First-principles data

InGa2Al2P2As3 [Pm] by r²SCAN (remark: doubtful: it includes the strain energy of another functional's geometry) => ΔE<sub>f</sub> -0.52 eV atom⁻¹
BaCa2Sb2 [P-3m1] by GGA-PBEsol (remark: doubtful: it includes the strain energy of another functional's geometry) => ΔE<sub>f</sub> -1.12 eV atom⁻¹
tetragonal PbSiGe<sub>2</sub> [P-4m2, No. 115], B<sub>Si</sub>, on 1 of 8 sublattice sites by GGA-PBEsol => lattice parameter a 4.091 Å, lattice constant c 6.015 Å, ⟨d⟩ from the doped site to its 4 NNs 2.143 Å, ΔV<sub>atom</sub>/V<sub>atom</sub> -2.653 %
orthorhombic ordered Sn<sub>0.5</sub>Si<sub>0.5</sub>O<sub>2</sub> [Cmmm, No. 65] by GGA-PBEsol => lattice parameter a 6.271 Å, cell length b 6.433 Å, lattice constant c 2.955 Å, mass density 5.873 g/cm3, mean distance to the closest neighbouring atom 1.836 Å, min. internuclear distance 1.757 Å